Calculated properties

crystal  space group  system  method  result
Sr2PdPtBi2  Pc  -  r²SCAN  theoretical density 8.629 g/cc; avg. NN distance r_NN 2.945 angstrom; unit-cell edge length a 6.464 angstrom; cell parameter along the b axis 6.466 angstrom; lattice parameter c 8.851 angstrom; angle β between the conventional lattice vectors a and c 111.4 deg
RuSnZr  P-62m  on the lattice of ZrRuAl  revTPSS  calculated bandgap 0.0 eV